{"formula": "SnVSbO6", "sg": "P-31c", "xc": "r2SCAN+U", "electron mass (in the ab plane) [m_e]": 0.33, "electron mass (along c) [m_e]": 0.37}
{"formula": "Fe2Ni8Pd", "sg": "C2/m", "xc": "r2SCAN meta-GGA", "remark": "metallic, and in good metals electrons carry most of the heat", "bulk over shear modulus": 2.31, "longitudinal sound speed [km/s]": 5.91, "transverse sound speed [km/s]": 3.10, "mean sound speed [km/s]": 3.46, "Debye temperature [K]": 461, "minimum lattice thermal conductivity [W/(m K)]": 1.3}
{"formula": "MnPt8Zn2", "sg": "C2/m", "xc": "r2SCAN meta-GGA", "states at the Fermi level per eV per atom of its element (Mn 3d)": 0.19, "states at the Fermi level per eV per atom of its element (Pt 5d)": 0.72, "states at the Fermi level per eV per atom of its element (Zn 3d)": 0.010}
{"formula": "NbMnIr2", "sg": "P4/mmm", "xc": "r2SCAN meta-GGA", "colour CIELAB (L*)": 81, "colour CIELAB (a*)": -1, "colour CIELAB (b*)": -1, "colour CIELAB (C*)": 1}